At the r²SCAN on HSE06 geometries level, N on B's site in BN [F-43m] (charge -1, spin 1/2, about Cs symmetry) shows a sum of B atomic spin populations of 0.03 electrons and a sum of N atomic spin populations of 0.97 electrons.